DFT results

According to harmonic transition-state theory on r2SCAN+rVV10//rev-vdW-DF2, the reaction Ru(cymene)(chd)* → Ru(cyclo[C(CH(CH2)(CH3))CHCHC(CH3)CHCH])(chd)* + H* on Ru(10-15) precovered with 5.9 O per nm² (1.69 nm² cell, chd: 1,3-cyclohexadiene, cymene: p-cymene) (remark: the same calculation in rev-vdW-DF2 missed its lab check on clean surfaces' barriers; the layer rearranges into a higher form than its reference, and a lower one may exist; the search may have missed a lower arrangement of the layer; may be too fast, as any rise to the separated fragments isn't counted) has a log10 of the reaction probability per collision from the gas (300 °C, if the layer doesn't block it) of 0.0. At the harmonic transition-state theory on optB88-vdW//rev-vdW-DF2 level, the reaction HCHO* → CH2* + O* on Mo(110) precovered with 3.6 PF3 per nm² (1.12 nm² cell) (remark: the same calculation in rev-vdW-DF2 missed its lab check on clean surfaces' barriers; any barrier to entering the layer is left out) shows a log10 of the reaction probability per collision from the gas (300 °C, if the layer doesn't block it) of 0.0. According to harmonic transition-state theory on r2SCAN+rVV10//rev-vdW-DF2, CH3CH2I* → CH2CH2I* + H* on EtCp-precovered Ir(111) (1.9 EtCp/nm²) (lateral cell area: 1.61 nm²) (remark: the same calculation in rev-vdW-DF2 missed its lab check on clean surfaces' barriers; any barrier to entering the layer is left out; further bonds break past the saddle) has a log10 of the reaction probability per collision from the gas (300 °C, if the layer doesn't block it) of 0.0. According to harmonic transition-state theory on r2SCAN+rVV10//rev-vdW-DF2, *CH3CH2I → *CH2CH2I + *H on CH2CHCH2*-precovered Rh(111), 3.0 CH2CHCH2* nm⁻² (lateral cell area: 1.01 nm²) (remark: the same calculation in rev-vdW-DF2 missed its lab check on clean surfaces' barriers; any barrier to entering the layer is left out; the slab's lower magnetic state isn't used) has a log10 of the reaction probability per collision from the gas (300 °C, if the layer doesn't block it) of -1.4.